First-principles data

Compound  Symmetry  Functional  Result
Sc-Co-Ru-Sn compound Sc3Co2RuSn3  P-62m  DFT (r2SCAN)  magnitude of the Co quadrupole coupling constant 61.7 MHz; highest nuclear quadrupole resonance frequency of cobalt 13.0 MHz; EFG tensor eigenvalue V_zz for Ru 17.4 ×10²¹ V/m²; EFG asymmetry parameter η at the Ru site 0.03; magnitude of the Ru quadrupole coupling constant 193 MHz; highest nuclear quadrupole resonance frequency of ruthenium 57.9 MHz
Hf-Zr-Sn compound Hf2ZrSn  P4/mmm  DFT (r2SCAN)  magnitude of the Zr quadrupole coupling constant 34.7 MHz; highest nuclear quadrupole resonance frequency of zirconium 10.4 MHz; EFG tensor eigenvalue V_zz for Sn 1.46 ×10²¹ V/m²; EFG asymmetry parameter η at the Sn site 0.00
BaSr(CO3)2  C2/c  DFT (r2SCAN)  magnitude of the Sr quadrupole coupling constant 15.4 MHz; highest nuclear quadrupole resonance frequency of strontium 2.55 MHz; EFG tensor eigenvalue V_zz for C 3.04 ×10²¹ V/m²; EFG asymmetry parameter η at the C site 0.04
CsCaHCl2  P4/mmm  r2SCAN+rVV10  magnitude of the Ca quadrupole coupling constant 3.25 MHz; highest nuclear quadrupole resonance frequency of calcium 0.697 MHz; EFG tensor eigenvalue V_zz for H 0.50 ×10²¹ V/m²; EFG asymmetry parameter η at the H site 0.00; magnitude of the H quadrupole coupling constant 0.035 MHz; highest nuclear quadrupole resonance frequency of hydrogen 0.026 MHz
LiBaB9O15  R3c  DFT (r2SCAN)  magnitude of the Ba quadrupole coupling constant 52.1 MHz; highest nuclear quadrupole resonance frequency of barium 26.0 MHz
Nb2PtSe4S2  C2/m  r2SCAN+rVV10  magnitude of the S quadrupole coupling constant 1.93 MHz; highest nuclear quadrupole resonance frequency of sulfur 1.10 MHz
Fe6Ge2B  P-62m  DFT (r2SCAN)  magnitude of the B quadrupole coupling constant 0.284 MHz; highest nuclear quadrupole resonance frequency of boron 0.142 MHz
C7H9LiO9S  P-1  r2SCAN+rVV10  magnitude of the S quadrupole coupling constant 2.04 MHz; highest nuclear quadrupole resonance frequency of sulfur 1.03 MHz
potassium magnesium plutonium chloride (KMgPuCl6)  P-31c  r2SCAN+U  magnitude of the Mg quadrupole coupling constant 0.308 MHz; highest nuclear quadrupole resonance frequency of magnesium 0.089 MHz; EFG tensor eigenvalue V_zz for Cl -4.71 ×10²¹ V/m²; EFG asymmetry parameter η at the Cl site 0.32; magnitude of the Cl quadrupole coupling constant 9.31 MHz; highest nuclear quadrupole resonance frequency of chlorine 4.74 MHz
Sr(SeH)I  P63mc  r2SCAN+rVV10  magnitude of the H quadrupole coupling constant 0.125 MHz; highest nuclear quadrupole resonance frequency of hydrogen 0.094 MHz; EFG tensor eigenvalue V_zz for Se 37.6 ×10²¹ V/m²; EFG asymmetry parameter η at the Se site 0.00; EFG tensor eigenvalue V_zz for I -2.45 ×10²¹ V/m²; EFG asymmetry parameter η at the I site 0.00
AsSBr  P21/c  r2SCAN+rVV10  magnitude of the S quadrupole coupling constant 27.2 MHz; highest nuclear quadrupole resonance frequency of sulfur 14.5 MHz; EFG tensor eigenvalue V_zz for Br 47.6 ×10²¹ V/m²; EFG asymmetry parameter η at the Br site 0.13; magnitude of the Br quadrupole coupling constant 355 MHz; highest nuclear quadrupole resonance frequency of bromine 178 MHz
C22H8I2O2  P21/c  r2SCAN+rVV10  magnitude of the I quadrupole coupling constant 1861 MHz; highest nuclear quadrupole resonance frequency of iodine 556 MHz